ωB97M-V/SMD//B3LYP-D4 predicts that the first intermediate in the aqueous cleavage of the Si-O bond of Si(OSiH3)2(CH3)-OSiH3 (a cluster model of a low-k organosilicate) by water (helped by F⁻) (3 further explicit waters, etchant at 1 mol/L, associative path; at this point: adduct) has a Si-O Wiberg bond order (bond to the leaving group) of 0.69, an intrinsic atomic orbital charge on the central Si of 1.76 e and an intrinsic atomic orbital charge on the leaving O of -1.01 e.
ωB97M-V/SMD//B3LYP-D4 predicts that the second intermediate in the aqueous cleavage of the Si-O bond of SiF3-OAl(OH)2(H2O) (a cluster model of a silicate of Al) by H3PO4 (3 further explicit waters, etchant at 1 mol/L, associative path; at this point: adduct) has a Si-O Wiberg bond order (bond to the leaving group) of 0.51, an intrinsic atomic orbital charge on the central Si of 2.03 e and an intrinsic atomic orbital charge on the leaving O of -0.85 e.
ωB97M-V/SMD//B3LYP-D4 predicts that the TS3 structure on the aqueous-phase pathway for Si–O scission of SiF3-OSiH3 (a molecular model of SiO2) by the OH⁻ anion (2 further explicit waters, etchant at 1 mol/L, associative path; at this point: Si-O breaks and 2 H transfers) has a Si-O Wiberg bond order (bond to the leaving group) of 0.43, an intrinsic atomic orbital charge on the central Si of 1.93 e and an intrinsic atomic orbital charge on the leaving O of -0.94 e.
ωB97M-V/SMD//B3LYP-D4 gives the first intermediate in the cleavage of the Si–O bond of the SiO2 cluster model Si(OH)3-OSiH3 by H3PO4 in aqueous solution (2 further explicit waters, etchant at 1 mol/L, associative path; at this point: adduct) a Si-O Wiberg bond order (bond to the leaving group) of 0.60, an intrinsic atomic orbital charge on the central Si of 1.88 e and an intrinsic atomic orbital charge on the leaving O of -1.04 e.
ωB97M-V/SMD//B3LYP-D4 predicts that the second transition state in the aqueous cleavage of the Si-O bond of Si(OH)3-OH by HF (6 further explicit waters, etchant at 1 mol/L, associative path; at this point: H transfer) has a Si-O Wiberg bond order (bond to the leaving group) of 0.48, an intrinsic atomic orbital charge on the central Si of 1.91 e and an intrinsic atomic orbital charge on the leaving O of -0.79 e.
ωB97M-V/SMD//B3LYP-D4 gives the Si(OH)F2-OSi(OH)3 cluster model of SiO2 at the second transition state of NH3-mediated Si–O bond hydrolysis in water (3 further explicit waters, etchant at 1 mol/L, associative path; at this point: Si-O breaks) a Si-O Wiberg bond order (bond to the leaving group) of 0.13, an intrinsic atomic orbital charge on the central Si of 2.01 e and an intrinsic atomic orbital charge on the leaving O of -1.05 e.
ωB97M-V/SMD//B3LYP-D4 gives the second intermediate in the aqueous cleavage of the Si-O bond of Si(OH)3-OH by H3PO4 (4 further explicit waters, etchant at 1 mol/L, associative path; at this point: adduct) a Si-O Wiberg bond order (bond to the leaving group) of 0.60, an intrinsic atomic orbital charge on the central Si of 1.89 e and an intrinsic atomic orbital charge on the leaving O of -0.89 e.
ωB97M-V/SMD//B3LYP-D4 predicts that the third intermediate in the aqueous cleavage of the Si-O bond of Si(OH)2F-OH by water (helped by H3PO4) (3 further explicit waters, etchant at 1 mol/L, associative path; at this point: adduct) has a Si-O Wiberg bond order (bond to the leaving group) of 0.42, an intrinsic atomic orbital charge on the central Si of 1.93 e and an intrinsic atomic orbital charge on the leaving O of -0.72 e.
ωB97M-V/SMD//B3LYP-D4 predicts that the first intermediate in the aqueous cleavage of the Si-O bond of Si-OH at a bridgehead of the cage Si(OSiH2O)3SiH (a cluster model of SiO2) by water (3 further explicit waters, in pure water, associative path; at this point: adduct) has a Si-O Wiberg bond order (bond to the leaving group) of 0.71, an intrinsic atomic orbital charge on the central Si of 1.87 e and an intrinsic atomic orbital charge on the leaving O of -0.87 e.
ωB97M-V/SMD//B3LYP-D4 gives the intermediate in the aqueous cleavage of the Si-O bond of Si(CH2Cl)(CH3)2-OSiH3 (a cluster model of a silylated oxide or low-k film) by F⁻ (3 further explicit waters, etchant at 1 mol/L, associative path; at this point: adduct) a Si-O Wiberg bond order (bond to the leaving group) of 0.51, an intrinsic atomic orbital charge on the central Si of 1.54 e, an intrinsic atomic orbital charge on the leaving O of -1.02 e and a Si-F Wiberg bond order (new bond) of 0.32.
ωB97M-V/SMD//B3LYP-D4 predicts that the first intermediate of Si–O bond scission in SiF3-OSi(OH)3 (SiO2 cluster model) by aqueous OH⁻ (2 further explicit waters, etchant at 1 mol/L, associative path; at this point: adduct) has a Si-O Wiberg bond order (bond to the leaving group) of 0.68, an intrinsic atomic orbital charge on the central Si of 2.00 e and an intrinsic atomic orbital charge on the leaving O of -1.03 e.
ωB97M-V/SMD//B3LYP-D4 gives the fourth transition state in the aqueous cleavage of the Si-O bond of Si(NH2)(OH)2-OSiH3 (a cluster model of silicon oxynitride) by OH⁻ with N(CH3)4⁺ (3 further explicit waters, etchant at 1 mol/L, its parts already together, associative path; at this point: Si-O breaks) a Si-O Wiberg bond order (bond to the leaving group) of 0.17, an intrinsic atomic orbital charge on the central Si of 1.82 e and an intrinsic atomic orbital charge on the leaving O of -1.06 e.
ωB97M-V/SMD//B3LYP-D4 gives the fifth transition state in the aqueous cleavage of the Si-O bond of SiF3-OSiH3 (a cluster model of SiO2) by F⁻ (4 further explicit waters, etchant at 1 mol/L, associative path; at this point: Si-O breaks) a Si-O Wiberg bond order (bond to the leaving group) of 0.08, an intrinsic atomic orbital charge on the central Si of 2.03 e and an intrinsic atomic orbital charge on the leaving O of -0.90 e.
ωB97M-V/SMD//B3LYP-D4 gives the transition state in the aqueous cleavage of the Si-O bond of Si(CH3)2-O in the ring Si(CH3)2O(SiH2O)3 (a cluster model of a low-k organosilicate) by water (helped by H3PO4) (3 further explicit waters, etchant at 1 mol/L, direct path with no adduct; at this point: Si-O forms, Si-O breaks and 2 H transfers) a Si-O Wiberg bond order (bond to the leaving group) of 0.39, an intrinsic atomic orbital charge on the central Si of 1.63 e, an intrinsic atomic orbital charge on the leaving O of -0.89 e and a Si-O Wiberg bond order (forming bond) of 0.38.
ωB97M-V/SMD//B3LYP-D4 predicts that the first transition state in the aqueous cleavage of the Si-O bond of Si(NH2)3-OSiH3 (a cluster model of silicon oxynitride) by H2PO4⁻ (3 further explicit waters, etchant at 1 mol/L, associative path; at this point: Si-O forms and H transfer) has a Si-O Wiberg bond order (bond to the leaving group) of 0.68, an intrinsic atomic orbital charge on the central Si of 1.80 e, an intrinsic atomic orbital charge on the leaving O of -1.02 e and a Si-O Wiberg bond order (forming bond) of 0.19.
ωB97M-V/SMD//B3LYP-D4 gives the first transition state in the aqueous cleavage of the Si-O bond of Si(CF3)(OH)2-OSiH3 (a cluster model of a low-k film or a silane's monolayer) by water (helped by H3PO4) (3 further explicit waters, etchant at 1 mol/L, associative path; at this point: Si-O forms) a Si-O Wiberg bond order (bond to the leaving group) of 0.72, an intrinsic atomic orbital charge on the central Si of 1.76 e, an intrinsic atomic orbital charge on the leaving O of -1.01 e and a Si-O Wiberg bond order (forming bond) of 0.22.
ωB97M-V/SMD//B3LYP-D4 gives the second transition state in the aqueous cleavage of the Si-O bond of Si(CH3)(OH)2-OSi(OH)3 (a cluster model of a low-k organosilicate) by two HF (3 further explicit waters, etchant at 1 mol/L, its parts already together, associative path; at this point: Si-O breaks and 2 H transfers) a Si-O Wiberg bond order (bond to the leaving group) of 0.39, an intrinsic atomic orbital charge on the central Si of 1.83 e and an intrinsic atomic orbital charge on the leaving O of -0.94 e.
ωB97M-V/SMD//B3LYP-D4 gives the second transition state in the aqueous cleavage of the Si-O bond of Si(OSiH3)(OH)2-OH (a cluster model of SiO2) by OH⁻ (3 further explicit waters, etchant at 1 mol/L, associative path; at this point: Si-O breaks and H transfer) a Si-O Wiberg bond order (bond to the leaving group) of 0.22, an intrinsic atomic orbital charge on the central Si of 1.88 e and an intrinsic atomic orbital charge on the leaving O of -0.91 e.
ωB97M-V/SMD//B3LYP-D4 predicts that the first transition state in the aqueous cleavage of the Si-O bond of Si(CH2CH2CF3)(OH)2-OSiH3 (a cluster model of a low-k film or a silane's monolayer) by OH⁻ (3 further explicit waters, etchant at 1 mol/L, associative path; at this point: Si-O forms) has a Si-O Wiberg bond order (bond to the leaving group) of 0.64, an intrinsic atomic orbital charge on the central Si of 1.80 e, an intrinsic atomic orbital charge on the leaving O of -1.03 e and a Si-O Wiberg bond order (forming bond) of 0.20.
ωB97M-V/SMD//B3LYP-D4 predicts that the first transition state for cleavage of the Si–O bond in the SiO2 cluster model Si(OSiH3)(OH)F-OSiH3 by H2PO4⁻ in aqueous solution (3 further explicit waters, etchant at 1 mol/L, associative path; at this point: Si-O forms) has a Si-O Wiberg bond order (bond to the leaving group) of 0.72, an intrinsic atomic orbital charge on the central Si of 1.94 e, an intrinsic atomic orbital charge on the leaving O of -1.01 e and a Si-O Wiberg bond order (forming bond) of 0.20.
ωB97M-V/SMD//B3LYP-D4 gives the 2nd intermediate of water cleaving the Si–O bond of Si(OSiH3)(OH)2–OSiH3 (cluster model, SiO2) in aqueous solution (2 further explicit waters, in pure water, associative path; at this point: adduct) a Si-O Wiberg bond order (bond to the leaving group) of 0.52, an intrinsic atomic orbital charge on the central Si of 1.86 e and an intrinsic atomic orbital charge on the leaving O of -1.01 e.